Simulation summary

PBEsol run on tetragonal BeSiP₂ (space group I4̄2d) (remark: without LO-TO splitting) finished: highest zone-center phonon frequency = 606 cm⁻¹
SevenNet-0 (machine-learned potential) run on rhombohedral TaSiC₂ (space group R3m) (remark: without LO-TO splitting) finished: highest zone-center phonon frequency = 742 cm⁻¹
HSEsol run on orthorhombic Ga₄N₃As (space group Pmm2) (remark: without LO-TO splitting) finished: highest zone-center phonon frequency = 633 cm⁻¹
HSE06 run on tetragonal TaPd₂Zn (space group P4/mmm) (remark: without LO-TO splitting) finished: highest zone-center phonon frequency = 201 cm⁻¹
PET-OMat-S+D3(BJ) (machine-learned potential) run on Na2AgCl3 (space group Immm), +1% biaxial strain in the (001) plane (remark: without LO-TO splitting) finished: highest zone-center phonon frequency = 191 cm⁻¹
HSE06 run on tetragonal ScHfP₂ (space group P4/mmm) (remark: without LO-TO splitting) finished: highest zone-center phonon frequency = 364 cm⁻¹
PET-OMAD-S (machine-learned potential) run on orthorhombic TaGa (space group Cmcm) (remark: without LO-TO splitting) finished: highest zone-center phonon frequency = 300 cm⁻¹
PBEsol run on tetragonal Ba₂EuCaMg₂ (space group I4/mmm) (remark: not the ground state; without LO-TO splitting) finished: highest zone-center phonon frequency = 165 cm⁻¹
r²SCAN run on MgScTi (space group I4mm) (remark: without LO-TO splitting) finished: highest zone-center phonon frequency = 250 cm⁻¹
r²SCAN run on trigonal Th₂As₂Se (space group P3̄m1) (remark: without LO-TO splitting) finished: highest zone-center phonon frequency = 180 cm⁻¹
SevenNet-l3i5 (machine-learned potential) run on orthorhombic TaW₅ (space group Cmmm), -3.6% strain along [001], no Poisson relaxation (remark: without LO-TO splitting) finished: highest zone-center phonon frequency = 208 cm⁻¹
PET-OMat-S (machine-learned potential) run on rhombohedral VPdS₂ (space group R3̄m) (remark: without LO-TO splitting) finished: highest zone-center phonon frequency = 479 cm⁻¹
MACE-MPA-0 (machine-learned potential) run on cubic NiAlP (space group F4̄3m) (remark: without LO-TO splitting) finished: highest zone-center phonon frequency = 266 cm⁻¹
PET-OMat-S (machine-learned potential) run on tetragonal ZrTiNi₂Ge₄ (space group P4mm), P = 10 GPa (remark: without LO-TO splitting) finished: highest zone-center phonon frequency = 298 cm⁻¹
PET-OMat-S (machine-learned potential) run on trigonal Nb₂TiSiC₄ (space group P3m1), strained +1.5% in shear between [11̄00] and [0001] (remark: without LO-TO splitting) finished: highest zone-center phonon frequency = 695 cm⁻¹
HSE06 run on rhombohedral InAl₃As₂Sb₂ (space group R3m), P = 3 GPa (remark: without LO-TO splitting) finished: highest zone-center phonon frequency = 387 cm⁻¹